Calculated properties

Calculations on a Ga atom (bonded to 5 O; to 4 O without the defect; 2.60 Å from the defect) at interstitial H (charge -1; as a hydroxyl; nearest metals Ga at 2.6 Å, Ga at 2.7 Å, Zn at 2.8 Å, In at 2.9 Å and In at 3.0 Å) in low-density amorphous InGaZnO$_4$ (5.53 g/cm³) with HSE06 on r2SCAN geometries (remark: such values missed their lab check; a learned potential made the glass; metals trap two of the electrons, and in HSE06 such forms are almost never as stable as charge +1; includes a lasting rearrangement of the glass) yield a quadrupole coupling C_Q of ⁷¹Ga of -17.8 MHz.
Calculations on a Ga atom (bonded to 4 O; 3.60 Å from the defect) at an O vacancy holding one H (charge -1; as H on metal; the missing O was bonded to 3 Ga; nearest metals Ga at 1.7 Å, Ga at 1.9 Å, Ga at 2.2 Å, Ga at 2.7 Å and Ga at 3.2 Å) in amorphous-phase Ga$_2$O$_3$ with HSE06 on r2SCAN geometries (remark: such values missed their lab check; a learned potential made the glass; metals trap two of the electrons, and in HSE06 such forms are almost never as stable as charge +1) yield a quadrupole coupling C_Q of ⁷¹Ga of 4.2 MHz.